* spinel MnCr2S4 in Fd-3m: r2SCAN unit cell dimension a 10.110 Å [experimental value: a = 10.07 Å (spinel)]
* 1T-ZrS2 in P-3m1: r2SCAN unit cell dimension a 3.691 Å, c-axis length 6.098 Å [experimental value: a = 3.667 Å]